SrBaSiS₄ (#11) was studied in HSE06 hybrid DFT, where its optical dielectric constant equals 4.36, its refractive index n equals 2.09, its birefringence δ equals 0.030, its optical reflectivity at photon energies below Eg equals 0.124 and its electronic polarizability equals 22.5 Å³ per formula unit.
Within r2SCAN + SOC, conduction electrons in CdLaCsTe₃ (#63) is found to have a thermopower S with 1e+18 carriers/cm³ at room temperature of -511 μV/K, a thermopower S with 1e+19 carriers/cm³ at room temperature of -316 μV/K, a thermopower S with 1e+20 carriers/cm³ at room temperature of -136 μV/K and a thermopower S with 1e+21 carriers/cm³ at room temperature of -36 μV/K.
Within r2SCAN+U, NiMgBaF₆ (#163) (remark: without LO-TO splitting) is found to have a top zone-centre optical mode of 528 cm-1.
Within r2SCAN meta-GGA, Ir₆Ba₄O₁₉ (#197) is found to have an average phonon frequency of the Ba atoms of 97 cm-1, an average phonon frequency of the Ir atoms of 198 cm-1 and an average phonon frequency of the O atoms of 444 cm-1.
Within r2SCAN meta-GGA, InAgSiS₄ (#82) is found to have a static k value of 9.
Hole carriers in DySe₂ (#129) was studied in r2SCAN + SOC (remark: The undoped crystal's own electrons and holes change the coefficient by 10 μV/K or more up to 10²⁰ per cm³ at 300 K, up to 10²¹ at 600 K and up to 10²¹ at 900 K, and the second set's often at heavier doping and lower temperature too. Those values hang on the overlap, and on giving electrons and holes the same relaxation time. r2SCAN can close a real gap), where its thermopower S with 1e+18 carriers/cm³ at 600 K equals 1 μV/K, its thermopower S with 1e+19 carriers/cm³ at 600 K equals 1 μV/K, its thermopower S with 1e+20 carriers/cm³ at 600 K equals 1 μV/K and its thermopower S with 1e+21 carriers/cm³ at 600 K equals 0 μV/K.
Conduction electrons in rhombohedral In₂O₃ was studied in HSE06 + SOC, where its thermopower S with 1e+18 carriers/cm³ at room temperature equals -293 μV/K, its thermopower S with 1e+19 carriers/cm³ at room temperature equals -120 μV/K and its thermopower S with 1e+20 carriers/cm³ at room temperature equals -31 μV/K.
Within r2SCAN+rVV10, VTe₂ (#12) is found to have a mean coefficient of linear thermal expansion at 100 K of 12.0 ×10⁻⁶ K⁻¹, a mean coefficient of linear thermal expansion at 200 K of 14.8 ×10⁻⁶ K⁻¹ and a mean coefficient of linear thermal expansion at room temperature of 15.5 ×10⁻⁶ K⁻¹.
Ga₂MgTe₄ (#111) was studied in r2SCAN+rVV10, where its √⟨u²⟩ per Cartesian component for Mg at 298 K equals 0.131 Å, its √⟨u²⟩ per Cartesian component for Ga at 298 K equals 0.124 Å and its √⟨u²⟩ per Cartesian component for Te at 298 K equals 0.122 Å.
Within HSE06 hybrid DFT, CaH4C4O6 (C2221) is found to have an optical dielectric constant of 2.62, a refractive index n of 1.62, a birefringence δ of 0.150, an optical reflectivity at photon energies below Eg of 0.056 and an electronic polarizability of 11.4 Å³ per formula unit.
Within r2SCAN meta-GGA, PrRhGe3 (I4mm) is found to have a plasma frequency along the a axis of 4.2 eV and a c-axis plasma frequency of 4.0 eV.
LiZnSb (F-43m) was studied in HSE06 + SOC, where its Seebeck coefficient at zero doping and 600 K with 1/τ(E) ∝ DOS(E) equals 614 μV/K and its Seebeck coefficient at zero doping and 900 K with 1/τ(E) ∝ DOS(E) equals 462 μV/K.